{"formula": "β-phase ZrF4(100) with a single added ZrF4 unit", "case": "reaction Zr(CH3)2* + F* + Al(CH3)3(g) → Zr(CH3)3* + AlF(CH3)2(g) at the added Zr atom (originally bonded to 6 F), 1.54 nm² cell", "xc": "RPBE//r²SCAN+rVV10", "remark": "not checked against measurements", "ΔE of ligand uptake [eV]": -0.56}
{"formula": "α-AlF3(01-12) with one added AlF3 unit", "case": "reaction Al(SCH3)2* + F* + CH3SH(g) → Al(SCH3)3* + HF(g) at the added Al atom (originally bonded to 5 F), 1.92 nm² cell", "xc": "rev-vdW-DF2//r²SCAN+rVV10", "remark": "not checked against measurements", "ΔE of ligand uptake [eV]": 0.82}
{"formula": "fluorinated α-phase Al2O3(0001) with 15.3 F per square nanometre", "case": "reaction Al(Me2amd)* + F* + H(Me2amd)(g) → Al(Me2amd)2* + HF(g) (Me2amd = N,N'-dimethylacetamidinate) at a top Al atom (originally bonded to 3 O and 3 F), 1.37 nm² cell", "xc": "rev-vdW-DF2//r²SCAN+rVV10", "remark": "not checked against measurements", "ΔE of ligand uptake [eV]": 0.45}
{"formula": "MgCl2(10-14)", "case": "reaction Mg* + CO(g) → Mg(CO)* at a top Mg atom (originally bonded to 5 Cl), 1.56 nm² cell", "xc": "HSE06-D3(BJ)//r²SCAN+rVV10", "remark": "not checked against measurements", "ΔE of ligand uptake [eV]": -0.42}
{"formula": "(110) facet of ZnF2", "case": "reaction ZnCl* + F* + HCl(g) → ZnCl2* + HF(g) at a top Zn atom (originally bonded to 5 F), 1.65 nm² cell", "xc": "ωB97M-V//r²SCAN+rVV10", "remark": "not checked against measurements; a state may be metastable", "ΔE of ligand uptake [eV]": -0.27}
{"formula": "amorphous AlOF", "case": "reaction Al* + F* + HI(g) → AlI* + HF(g) at a top Al atom (originally bonded to 4 F and 2 O), in a rebuilt form of the surface, 1.39 nm² cell", "xc": "HSE06-D3(BJ)//r²SCAN+rVV10", "remark": "not checked against measurements; one site of one small amorphous model", "ΔE of ligand uptake [eV]": 0.04}
{"formula": "(01-12) facet of InF3", "case": "reaction In* + F* + CH4(g) → In(CH3)* + HF(g) at a top In atom (originally bonded to 6 F), 1.17 nm² cell", "xc": "HSE06-D3(BJ)//r²SCAN+rVV10", "remark": "not checked against measurements", "ΔE of ligand uptake [eV]": 1.46}
{"formula": "amorphous ZrF4", "case": "reaction ZrCl* + F* + SiCl4(g) → ZrCl2* + SiFCl3(g) at a top Zr atom (originally bonded to 6 F), 1.39 nm² cell", "xc": "r²SCAN+rVV10", "remark": "not checked against measurements; a state may be metastable; one site of one small amorphous model", "ΔE of ligand uptake [eV]": 0.08}
{"formula": "NiCl2(10-14) surface with one added formula unit of NiCl2", "case": "reaction Ni* + CO(g) → Ni(CO)* at the added Ni atom (originally bonded to 4 Cl), 1.44 nm² cell", "xc": "RPBE//r²SCAN+rVV10", "remark": "not checked against measurements; another spin state is close in energy; its electronic state is in doubt", "ΔE of ligand uptake [eV]": -0.70}
{"formula": "F-terminated bixbyite In2O3(111) (3.4 F nm⁻²)", "case": "reaction In(NH3)* + NH3(g) → In(NH3)2* at a top In atom (originally bonded to 3 O and 3 F), 1.78 nm² cell", "xc": "ωB97M-V//r²SCAN+rVV10", "remark": "not checked against measurements; a state may be metastable", "ΔE of ligand uptake [eV]": 1.40}
{"formula": "LiF(100)", "case": "reaction Li* + F* + HNMe2(g) → Li(NMe2)* + HF(g) at a top Li atom (originally bonded to 5 F), 1.18 nm² cell", "xc": "ωB97M-V//r²SCAN+rVV10", "remark": "not checked against measurements", "ΔE of ligand uptake [eV]": 2.94}
{"formula": "Cl-terminated m-HfO2(-111) (9.2 Cl nm⁻²)", "case": "reaction Hf* + Cl* + HI(g) → HfI* + HCl(g) at a top Hf atom (originally bonded to 4 O and 3 Cl), 1.31 nm² cell", "xc": "HSE06-D3(BJ)//r²SCAN+rVV10", "remark": "not checked against measurements; includes the strain of a crowded layer; may include a rearrangement of the surface", "ΔE of ligand uptake [eV]": 0.12}
{"formula": "HfF4(100) surface with one added formula unit of HfF4", "case": "reaction Hf* + F* + HCOOH(g) → Hf(HCOO)* + HF(g) at the added Hf atom (originally bonded to 6 F), 1.52 nm² cell", "xc": "HSE06-D3(BJ)//r²SCAN+rVV10", "remark": "not checked against measurements", "ΔE of ligand uptake [eV]": -0.48}
{"formula": "m-HfO2(-111) fluorinated to 18.3 F per nm²", "case": "reaction HfBr* + F* + HBr(g) → HfBr2* + HF(g) at a top Hf atom (originally bonded to already come out onto the surface, 6.3 Å from its site, and has 6 F), in a rebuilt form of the surface, 1.31 nm² cell", "xc": "ωB97M-V//r²SCAN+rVV10", "remark": "not checked against measurements; the surface has many rebuilt forms, and lower ones may exist; the surface is metastable, as it has a lower form", "ΔE of ligand uptake [eV]": 0.25}
{"formula": "fluorinated β-Ga2O3(010) with 11.6×10¹⁴ F/cm²", "case": "reaction Ga(NMe2)2* + F* + HNMe2(g) → Ga(NMe2)3* + HF(g) at a top Ga atom (originally bonded to 3 F and 2 O), 1.37 nm² cell", "xc": "rev-vdW-DF2//r²SCAN+rVV10", "remark": "not checked against measurements; a state may be metastable; the surface is metastable, as it has a lower form", "ΔE of ligand uptake [eV]": 0.69}
{"formula": "amorphous SiO2 surface with an F coverage of 4.1 nm⁻²", "case": "reaction Si* + F* + H(Me2amd)(g) → Si(Me2amd)* + HF(g) (Me2amd = N,N'-dimethylacetamidinate) at a top Si atom (originally bonded to 3 O and 1 F), 1.45 nm² cell", "xc": "ωB97M-V//r²SCAN+rVV10", "remark": "not checked against measurements; a state may be metastable; one patch of a glass that a learned potential made", "ΔE of ligand uptake [eV]": 0.43}